crystal  system  functional  remark  result
the aqueous cleavage of the Ti-N bond of Ti(NH2)3-NHTi(NH2)3 (a cluster model of a nitrogen-rich nitride of Ti) by HO2⁻ (keeping its O-O bond)  3 further explicit waters, etchant at 1 mol/L, direct path with no adduct  r²SCAN-D4/SMD//B3LYP-D4  this method missed its lab check; the change with temperature is unreliable; the metal has fewer neighbors than in many solids, so may react far more easily than its film; the metal may hold too few waters; ωB97M-V's barriers on metals are below measured ones; forms with a further bridge, which can be much lower, were left out  log10 of the pseudo-first-order Eyring rate constant per bond in s⁻¹ at 80 °C and 1 mol/L etchant 9.9
HCl-induced splitting of the Si–N bond in a water-solvated silicon nitride cluster (Si(NH₂)₂(OH)-NHSiH₃)  1 M pre-complexed etchant, +3 explicit H2O, associative route  PBE0-D3(BJ)/SMD//B3LYP-D4  this method missed its lab check; the change with temperature is unreliable; probably overstates the barrier, as another protonated group would leave first; ωB97M-V's Si-N barriers are far below those from measured etch rates  log10 of the pseudo-first-order Eyring rate constant per bond in s⁻¹ at 80 °C and 1 mol/L preassociated etchant -3.3
the aqueous cleavage of the Si-N bond of Si(NHSiH3)2F-NHSiH3 (a cluster model of silicon nitride) by HF with acetic acid  3 further explicit waters, etchant at 1 mol/L, its parts already together, associative path  PBE0-D3(BJ)/SMD//B3LYP-D4  this method missed its lab check; the change with temperature is unreliable; ωB97M-V's Si-N barriers are far below those from measured etch rates  log10 of the pseudo-first-order Eyring rate constant per bond in s⁻¹ at 80 °C and 1 mol/L preassociated etchant 4.1
aqueous cleavage of the Si-Si bond of Si(AsH2)(SiH3)(OH)-SiH3 (a cluster model of silicon with arsenic) by HF  microsolvated by 3 extra waters, 1 mol/L etchant, associative route  LC-ωPBE-D3(BJ)/SMD//B3LYP-D4  this method missed its lab check; the change with temperature is unreliable  log10 of the pseudo-first-order Eyring rate constant per bond in s⁻¹ at 80 °C and 1 mol/L etchant -5.2
NH₃-induced splitting of the Si–N bond in a water-solvated silicon nitride cluster (Si(NH₂)₃-NHSiH₃)  microsolvated by 3 extra waters, 1 mol/L etchant, associative route  LC-ωPBE-D3(BJ)/SMD//B3LYP-D4  this method missed its lab check; the change with temperature is unreliable; ωB97M-V's Si-N barriers are far below those from measured etch rates  log10 of the pseudo-first-order Eyring rate constant per bond in s⁻¹ at 80 °C and 1 mol/L etchant -4.2
the aqueous cleavage of the Si-O bond of Si(OSiH3)(OH)2-OSiH3 (a cluster model of SiO2) by H2O2 (keeping its O-O bond)  3 further explicit waters, etchant at 1 mol/L, associative path  r²SCAN-D4/SMD//B3LYP-D4  this method missed its lab check; the change with temperature is unreliable  log10 of the pseudo-first-order Eyring rate constant per bond in s⁻¹ at 80 °C and 1 mol/L etchant -0.3
the aqueous cleavage of the Si-Si bond of SiH(OSiH3)2-SiH3 (a cluster model of silicon's native oxide) by F⁻  3 further explicit waters, etchant at 1 mol/L, associative path  r²SCAN-D4/SMD//B3LYP-D4  this method missed its lab check; the change with temperature is unreliable; B3LYP-D4 and ωB97M-V disagree, so the saddle may be misplaced  log10 of the pseudo-first-order Eyring rate constant per bond in s⁻¹ at 80 °C and 1 mol/L etchant 3.0
F⁻-induced Si–O bond scission in the SiO₂ model cluster Si(OSiH₃)₃-OH in water  microsolvated by 3 extra waters, 1 mol/L etchant, associative route  LC-ωPBE-D3(BJ)/SMD//B3LYP-D4  this method missed its lab check; the change with temperature is unreliable  log10 of the pseudo-first-order Eyring rate constant per bond in s⁻¹ at 80 °C and 1 mol/L etchant -3.4
the aqueous cleavage of the As-O bond of As(OH)2-OAs(OH)2 (a cluster model of the native oxide of a III-V compound of As) by HF  3 further explicit waters, etchant at 1 mol/L, direct path with no adduct  LC-ωPBE-D3(BJ)/SMD//B3LYP-D4  this method missed its lab check; the change with temperature is unreliable  log10 of the pseudo-first-order Eyring rate constant per bond in s⁻¹ at 80 °C and 1 mol/L etchant 0.5
aqueous cleavage of the Si-O bond of Si(OH)3-OH by H2O2 (keeping its O-O bond)  microsolvated by 3 extra waters, 1 mol/L etchant, associative route  DLPNO-CCSD(T)/CBS//B3LYP-D4 plus ωB97M-V/SMD solvation  this method missed its lab check; the change with temperature is unreliable  log10 of the pseudo-first-order Eyring rate constant per bond in s⁻¹ at 80 °C and 1 mol/L etchant -1.3
the aqueous cleavage of the Si-O bond of Si(OH)3-OTi(OH)3 (a cluster model of a silicate of Ti) by F⁻  3 further explicit waters, etchant at 1 mol/L, associative path  ωB97M-V/C-PCM//B3LYP-D4  this method missed its lab check; the change with temperature is unreliable; the metal has fewer neighbors than in many solids, so may react far more easily than its film; the metal may hold too few waters; forms with a further bridge, which can be much lower, were left out  log10 of the pseudo-first-order Eyring rate constant per bond in s⁻¹ at 80 °C and 1 mol/L etchant 6.6
the aqueous cleavage of the Si-C bond of Si(OH)2F-CH3 (a cluster model of a low-k organosilicate) by acid hydrolysis with H3O⁺  3 further explicit waters, etchant at 1 mol/L, associative path  r²SCAN-D4/SMD//B3LYP-D4  this method missed its lab check; the change with temperature is unreliable; probably too high, as the hydronium must stay beside the bond  log10 of the pseudo-first-order Eyring rate constant per bond in s⁻¹ at 80 °C and 1 mol/L etchant -14.8; log10 of the pseudo-first-order Eyring rate constant per bond in s⁻¹ at 160 °C and 1 mol/L etchant -11.6
the aqueous cleavage of the Si-C bond of Si(OSiH3)(OH)2-CH3 (a cluster model of a low-k organosilicate) by HF2⁻  3 further explicit waters, etchant at 1 mol/L, associative path  r²SCAN-D4/SMD//B3LYP-D4  this method missed its lab check; the change with temperature is unreliable  log10 of the pseudo-first-order Eyring rate constant per bond in s⁻¹ at 80 °C and 1 mol/L etchant -9.3
the aqueous cleavage of the Si-N bond of Si(OH)3-NH2 (a cluster model of silicon nitride) by OH⁻  3 further explicit waters, etchant at 1 mol/L, associative path  LC-ωPBE-D3(BJ)/SMD//B3LYP-D4  this method missed its lab check; the change with temperature is unreliable; ωB97M-V's Si-N barriers are far below those from measured etch rates  log10 of the pseudo-first-order Eyring rate constant per bond in s⁻¹ at 80 °C and 1 mol/L etchant 4.1
H₃O⁺-promoted hydrolysis of the P-F bond of [PH(O)₂-F]⁻ in water  microsolvated by 3 extra waters, 1 mol/L etchant, associative route  r²SCAN-D4/SMD//B3LYP-D4  this method missed its lab check; the change with temperature is unreliable; probably too high, as the hydronium must stay beside the bond  log10 of the pseudo-first-order Eyring rate constant per bond in s⁻¹ at 80 °C and 1 mol/L etchant -0.7; log10 of the pseudo-first-order Eyring rate constant per bond in s⁻¹ at 160 °C and 1 mol/L etchant 0.1
breaking of the Si-C bond in a cluster model of SiC or SiCO, Si(OH)₃-CH(SiH₃)₂, through acid hydrolysis with H₃O⁺ in water  1 M etchant, +3 explicit H2O, dissociative route  r²SCAN-D4/SMD//B3LYP-D4  this method missed its lab check; the change with temperature is unreliable; probably too high, as the hydronium must stay beside the bond  log10 of the pseudo-first-order Eyring rate constant per bond in s⁻¹ at 80 °C and 1 mol/L etchant -12.8; log10 of the pseudo-first-order Eyring rate constant per bond in s⁻¹ at 160 °C and 1 mol/L etchant -10.0
the aqueous cleavage of the Si-Si bond of Si(OH)3-SiH3 (a cluster model of silicon) by F⁻  4 further explicit waters, etchant at 1 mol/L, associative path  PBE0-D3(BJ)/SMD//B3LYP-D4  this method missed its lab check; the change with temperature is unreliable  log10 of the pseudo-first-order Eyring rate constant per bond in s⁻¹ at 80 °C and 1 mol/L etchant 4.5
F⁻-induced Al–N bond scission in the AlN model cluster Al(OH)₂(H₂O)-NHAl(OH)₂(H₂O) in water  3 added explicit waters, c(etchant) = 1 mol/L, via initial addition of the new group to the metal  LC-ωPBE-D3(BJ)/SMD//B3LYP-D4  this method missed its lab check; the change with temperature is unreliable; the metal has fewer neighbors than in many solids, so may react far more easily than its film; the metal may hold too few waters; ωB97M-V's barriers on metals are below measured ones; forms with a further bridge, which can be much lower, were left out  log10 of the pseudo-first-order Eyring rate constant per bond in s⁻¹ at 80 °C and 1 mol/L etchant 4.5
H₃PO₄ attack on SiH₂(NH₂)–NHSiH₃ (molecular model of hydrogen-rich SiN_x or polysilazane) in water with cleavage of the Si–N bond  microsolvated by 3 extra waters, 1 mol/L etchant, associative route  r²SCAN-D4/SMD//B3LYP-D4  this method missed its lab check; the change with temperature is unreliable; probably overstates the barrier, as another protonated group would leave first; ωB97M-V's Si-N barriers are far below those from measured etch rates  log10 of the pseudo-first-order Eyring rate constant per bond in s⁻¹ at 80 °C and 1 mol/L etchant 8.7; log10 of the pseudo-first-order Eyring rate constant per bond in s⁻¹ at 160 °C and 1 mol/L etchant 9.1
the aqueous cleavage of the Si-O bond of Si(OH)-O at a corner of the cube Si8O12, whose other corners bear H (a cluster model of SiO2) by HF  3 further explicit waters, etchant at 1 mol/L, associative path  PBE0-D3(BJ)/SMD//B3LYP-D4  this method missed its lab check; the change with temperature is unreliable  log10 of the pseudo-first-order Eyring rate constant per bond in s⁻¹ at 80 °C and 1 mol/L etchant 2.1
aqueous-phase hydrolysis of the Si-C linkage by H₃O⁺ in the Si(NH₂)₃-CH₂SiH₃ cluster representing SiCN  microsolvated by 3 extra waters, 1 mol/L etchant, associative route  r²SCAN-D4/SMD//B3LYP-D4  this method missed its lab check; the change with temperature is unreliable; probably overstates the barrier, as another protonated group would leave first  log10 of the pseudo-first-order Eyring rate constant per bond in s⁻¹ at 80 °C and 1 mol/L etchant -6.0; log10 of the pseudo-first-order Eyring rate constant per bond in s⁻¹ at 160 °C and 1 mol/L etchant -2.5
the aqueous cleavage of the Si-Si bond of SiH2(SiH3)-SiH3 (a cluster model of silicon) by F⁻  1 further explicit water, etchant at 1 mol/L, associative path  r²SCAN-D4/SMD//B3LYP-D4  this method missed its lab check; the change with temperature is unreliable; rough, as its top isn't a saddle; with so few waters the separated reactants lie too high, so the etchant seems too reactive  log10 of the pseudo-first-order Eyring rate constant per bond in s⁻¹ at 80 °C and 1 mol/L etchant 2.3
Ge–H cleavage of GeH(GeH₃)₂-H by HF₂⁻ (germanium cluster model, aqueous)  no further explicit waters, etchant at 1 mol/L, direct path with no adduct  ωB97M-V/C-PCM//B3LYP-D4  this method missed its lab check; the change with temperature is unreliable; with so few waters the separated reactants lie too high, so the etchant seems too reactive; ωB97M-V's barriers for Ge and SiGe are far above those from measured etch rates  log10 of the pseudo-first-order Eyring rate constant per bond in s⁻¹ at 80 °C and 1 mol/L etchant -6.7
two-HF pathway for Si–O cleavage in the Si(OH)₃-OSi(OH)₃ model of SiO₂ in aqueous solution  1 M pre-complexed etchant, +3 explicit H2O, associative route  ωB97M-V/C-PCM//B3LYP-D4  this method missed its lab check; the change with temperature is unreliable  log10 of the pseudo-first-order Eyring rate constant per bond in s⁻¹ at 80 °C and 1 mol/L preassociated etchant 2.5